Simulation summary

Calculations on an In atom (bonded to 4 O; to 5 O without the defect; 2.13 Å from the defect) at an O vacancy (charge 0; the missing O was bonded to 3 In; nearest metals In at 1.4 Å, In at 2.1 Å, In at 2.4 Å, In at 3.3 Å and In at 3.3 Å) in amorphous ternary oxide containing indium and zinc in a mole ratio of 2 to 1 with r²SCAN (remark: not checked against measurements; a learned potential made the glass; with the core hole its sign may differ) yield an In 1s binding energy shift in the initial-state approximation, relative to the In mean in the pristine film of 0.39 eV and a defect-induced initial-state shift in the In 1s binding energy of the same atom of 0.50 eV.
With r2SCAN + spin-orbit coupling + Boltzmann transport with a constant mean free path, we obtain for LaPtGe (space group I41md) (structure optimized with r2SCAN) (remark: not checked against measurements) a transverse orbital magnetoresistance Δρ/ρ at Bλ = 100 T nm (averaged over three axes) of 1.4 %, a transverse orbital magnetoresistance Δρ/ρ at Bλ = 1000 T nm (averaged over three axes) of 40 %, an orbital Δρ/ρ (B ∥ I, three-axis average, Bℓ = 100 T nm) of 0.38 % and an orbital Δρ/ρ (B ∥ I, three-axis average, Bℓ = 1000 T nm) of 9.2 %.
Calculations on atomic P adlayer on Co(0001) (0.85 nm² of surface per periodic cell) with rev-vdW-DF2 (remark: not checked against measurements) yield an integral formation energy per adsorbate at 1.2 nm⁻², PH3(g)/H2(g) references of -1.53 eV, an integral formation energy per adsorbate at 4.7 nm⁻², PH3(g)/H2(g) references of -1.53 eV, an integral formation energy per adsorbate at 7.1 nm⁻², PH3(g)/H2(g) references of -1.44 eV, an integral formation energy per adsorbate at 9.4 nm⁻², PH3(g)/H2(g) references of -1.38 eV, an integral formation energy per adsorbate at 10.6 nm⁻², PH3(g)/H2(g) references of -1.33 eV and an integral formation energy per adsorbate at 11.8 nm⁻², PH3(g)/H2(g) references of -1.29 eV.
Calculations on the band of the Si-H stretch of SiH3 bonded to Si (the lower in wavenumber of 2 such; one mode per cell) at the reacting site after the step Si2H6(g) → Si2H5* + H* (at the two atoms of one dimer (bare Si and bare C)) on clean 2×1-reconstructed Si(001) surface (cell covering 2.4 square nanometres) with GGA-PBEsol (remark: not checked against measurements; the product may have lower forms) yield an absolute IR intensity A per cell (E-field perpendicular to the surface) of 34 km/mol.
With RPBE, we obtain for the Σ73 (11 -3 4)[11-2] symmetric tilt grain boundary in bcc Ta (remark: not checked against measurements; a lower structure may exist; may depend on the cell's size) a W_sep of 3.83 J m-2.
Calculations on H adatom on Mo(110) already carrying 9.1 C atoms/nm² (1.75 nm² of surface per periodic cell) with rev-vdW-DF2 (remark: the surface itself rearranges; the layer rearranges into a lower form than its reference; may include a further rebuilding of the surface) yield a net QTAIM charge on the adsorbate of -0.50 e, a Δφ on adsorption of 0.07 eV and a wavenumber of the stiffest harmonic adsorbate mode of 1300 cm^-1.
Calculations on an N atom (bonded to 2 H and N, and to Hf of the surface) of intact adsorbed N2H4 on HfO2(-111) (monoclinic, clean surface) (coverage = 0.76/nm2) with r2SCAN ΔSCF on r2SCAN+rVV10 geometries (remark: not checked against measurements) yield a N 1s core-level shift with respect to N bound to 2 H and another N in gaseous N2H4 of 1.13 eV, a N 1s BE shift due to initial-state effects (ref. N bound to 2 H and N in N2H4 vapour) of 3.02 eV and a N 1s BE shift due to final-state effects (ref. N bound to 2 H and N in N2H4 vapour) of -1.89 eV.
With ωB97M(2)//PBE0-D3(BJ), we obtain for the gas-phase reaction SnFCl3 → SnCl3 + F a bond dissociation enthalpy at 298 K of 455.6 kJ mol⁻¹.
With PBE0-D3(BJ) on r2SCAN+rVV10 geometries, we obtain for one H2 molecule in porous OSG (SiCOH) with CH3/Si = 2/3 (Si27C18O45H54 cell) (most stable site in a single supercell, center 2.8 Å from the nearest unperturbed host atom, shortest guest–host distance d(H–H) = 2.78 Å) (remark: not checked against measurements; the glass is a bond-switching model) an E_sol (vs. free gas, < 0 if bound) of -0.12 eV.
Calculations on 1-dimethylamino-2-propanol adsorbed on bare Cu(111) (intact molecule, surface coverage 1.14 nm^-2) with rev-vdW-DF2 yield a length of the shortest adsorbate-to-surface N-Cu bond of 2.28 Å.
Calculations on a free-standing (110) film of 10 cation layers cut from zinc blende (F-43m) GaN (indexed with a = 4.5 Å, b = 4.5 Å, c = 4.5 Å, no adsorbates) with r2SCAN+rVV10 (remark: not checked against measurements) yield a ⟨dM–N⟩ for surface μ_3-N of 1.88 Å and an average q_Bader of surface N bound to 3 cations of -1.52 e.
Calculations on the polar dissociation of an isolated AlI2 molecule to AlI⁺ and I⁻ by electron impact with CCSD(T)//ωB97X-D3(BJ) (remark: not checked against measurements) yield a thermochemical threshold at 0 K of 7.37 eV.